Simulation summary

Formula  Space group  Theory  Result
Ba2 Ni1 O6 U1  Fm-3m  r²SCAN+U  degree of cancellation of the positive thermal expansivity contribution by negative-γ phonon modes at room temperature (Hubbard-corrected r2SCAN) 0.00 %; fully quasiharmonic direction-averaged coefficient of linear thermal expansion at room temperature (r²SCAN+U) 11.8 ×10⁻⁶ K⁻¹
BaCu3O4  Pm-3n  r²SCAN+U  degree of cancellation of the positive thermal expansivity contribution by negative-γ phonon modes at room temperature (Hubbard-corrected r2SCAN) 0.00 %; fully quasiharmonic direction-averaged coefficient of linear thermal expansion at room temperature (r²SCAN+U) 15.9 ×10⁻⁶ K⁻¹; adiabatic-to-isothermal elastic relaxation strength at room temperature calculated with r2SCAN+U 26.48 parts per thousand